{"formula": "GaAl2N3", "sg": "Cm, No. 8", "case": "Pb_Al center (site 4 of 4), 1/12 substitution", "xc": "PBEsol", "ΔE_sub [eV]": 6.4}
{"formula": "MoSeTe", "sg": "P6_3mc, No. 186", "case": "two-dimensional (2D) nanosheet, 1 monolayer", "xc": "PBE+D3(BJ)", "remark": "doubtful", "ionization potential (IP) [eV]": 4.7}
{"formula": "Ni", "sg": "Fm-3m", "case": "neutral Ni vacancy, 27-atom cell, from the pure elements", "xc": "PBE", "formation energy [eV]": 1.5, "observed": "Ni (fcc, Fm-3m): vacancy formation energy 1.79 eV"}
{"formula": "GeSSe", "sg": "P3m1, No. 156", "xc": "PBE+D3(BJ)", "atomic volume [A^3/atom]": 21}
{"formula": "delta-titanium(II) hydride (111) surface", "case": "slab thickness = 12.8 Å", "xc": "r²SCAN", "vacuum work function [eV]": 4.1}
{"formula": "CsCl-type ruthenium monosilicide", "case": "neutral B_i center, 32-atom cell, Ru-rich growth conditions", "xc": "PBEsol", "formation energy [eV]": 3.1}
{"formula": "Ti2NbN3", "sg": "P-3m1, No. 164", "xc": "MACE-MPA-0 (machine-learned potential)", "arithmetic mean of the Voigt and Reuss shear moduli [GPa]": 143.9, "Hill Young's modulus EH [GPa]": 366.7, "elastic constant C11 [GPa]": 462.1, "elastic constant C12 [GPa]": 164.6, "elastic constant C13 [GPa]": 205.7, "elastic constant C33 [GPa]": 364.6}
{"formula": "SrTaNO2", "sg": "Pmc21", "case": "(010) surface, 11.5 Å film", "xc": "PBE", "remark": "doubtful: it includes the strain energy of another functional's geometry", "surface energy γ [J/m^2]": 1.8}
{"formula": "cubic KSF (110) surface", "sg": "Fm-3m, No. 225", "case": "slab thickness = 11.4 Å", "xc": "r²SCAN", "mean distance to the closest neighbouring atom [Å]": 1.930, "z_max − z_min of the slab's atomic positions [Å]": 10.71, "minimum atomic pair distance r_min [Å]": 1.673}
{"formula": "θ-Al2Cu (100) surface", "case": "slab thickness = 8.9 Å", "xc": "EAM (force field)", "surface energy γ [J/m^2]": 1.1}
{"formula": "Pt2Ga3", "sg": "P-3m1", "case": "Ni substituting for Pt, 1 in 12", "xc": "r2SCAN+rVV10", "ΔE_sub [eV]": 0.7}
{"formula": "Cd4S2SeTe", "sg": "Pm, No. 6", "case": "neutral Se_Te center, 32-atom host supercell, chemical potentials taken from the elemental phases", "xc": "PET-OMat-S+D3(BJ) (machine-learned potential)", "formation energy [eV]": -0.5}